First-principles data

With BEEF-vdW on rev-vdW-DF2 geometries, we obtain for an ordered monolayer of the phosphonic acid C12H24F3O3P (R-PO(OH)2 → RPO3H* + ½ H2, R = 12,12,12-trifluorododecyl) on bare Au(111) (3.92 molecules per nm², 2 per cell) (remark: not checked against measurements; without the herringbone reconstruction) an energy of reaction per attached molecule starting from the unfunctionalised substrate and the gas (negative if downhill) of -0.81 eV and a WF of the uncoated surface of 5.39 eV.

Calculations on an O atom (bonded to 1 In, 1 Ga and 1 Zn; 2.93 Å from the defect) at an O vacancy holding one H (charge -1; as H on metal; the missing O was bonded to 2 In, 1 Ga and 1 Zn; nearest metals In at 1.8 Å, In at 2.2 Å, Ga at 2.4 Å, Zn at 2.8 Å and Zn at 3.4 Å) in a-In–Ga–Zn–O with cation ratio In:Ga:Zn = 2:1:3 with r2SCAN (remark: such values missed their lab check; a learned potential made the glass; it may ionize in a larger cell; metals trap two of the electrons, and in HSE06 such forms are almost never as stable as charge +1; includes a lasting rearrangement of the glass) yield a nuclear quadrupole coupling constant C_Q of ¹⁷O of 4.65 MHz and an EFG asymmetry parameter η of 0.11.

With r2SCAN+rVV10 on rescaled rev-vdW-DF2 geometries, we obtain for N out-diffusion at the Si/Ti-terminated TiSi(210) surface (axes b < c < a, the most weakly bound atom of an adsorbed layer of 10.3 N atoms/nm² (10 per cell), with the others left on the surface, from its most stable site 2.15 to 4.3 Å deep to that up to 2.15 Å deep) (remark: not checked against measurements; the layer reconstructs the surface, and other reconstructions may be lower) an overall ΔE‡ (no ZPE correction) of 1.21 eV.

With rev-vdW-DF2, we obtain for Ru(tmm)(CO)3 adsorbed on Ru(10-15) precovered with 8.9 O per nm² (1.69 nm² cell, tmm: trimethylenemethane) (remark: this method missed its lab check on clean surfaces; the layer rearranges into a higher form than its reference, and a lower one may exist; an adsorbed state may be short-lived; it may split as it lands; the layer has a lower arrangement that the search missed; the search may have missed a lower arrangement of the layer) a ΔE_ads relative to the clean surface (positive = weaker adsorption) of 1.86 eV.